crystal	case	method	remark	initial-state chemical shift of the In 1s binding energy from its mean in the defect-free film [eV]	initial-state In 1s core-level shift (CLS) from the same atom's binding energy in the pristine structure [eV]
InGaZnO4 in the amorphous state	In atom (bonded to 6 O; to 5 O without the defect; 3.71 Å from the defect) at an O vacancy (charge +2; the missing O was bonded to 2 Ga and 1 Zn; nearest metals Ga at 2.1 Å, Zn at 2.2 Å, Ga at 2.6 Å, Zn at 3.0 Å and In at 3.2 Å)	r2SCAN meta-GGA	not checked against measurements; a learned potential made the glass; without the cell's charged background, about 0.2 eV higher per unit of positive charge; with the core hole its sign may differ	0.61	0.21